Calculated properties

r2SCAN+rVV10 gives cubic Pb₃CaTe₄ (Pm3̄m, No. 221) a V/N of 33.9 Å³ per atom.
Boltzmann equation in the hybrid HSE06 gives CaCuPt2O6 (Cmmm) (temperature: 300) an average phonon linewidth as a percentage of frequency at 300 K from a BTE calculation at the HSE06 level of 0.68 % and a proportion of lattice thermal conductivity due to interband phonon tunnelling at 300 K (Boltzmann transport, HSE06) of 0.44 %.